RPBE//r2SCAN+rVV10 predicts that the reaction AsHC(CH3)3* → AsH* + H* + CH2C(CH3)2(g) (β-hydride elimination; the group's β H atom goes to a surface P atom that is bonded to its site) at two bonded surface atoms (Ga-AsHC(CH3)3 and P-H) on otherwise clean GaP(110) surface (1.25 nm² cell) (remark: not checked against measurements) has a net reaction energy to the desorbed, separated products of 1.56 eV, an energy of reaction to the adsorbed products (desorption not included) of 1.75 eV and an E_des of the gaseous product of -0.19 eV.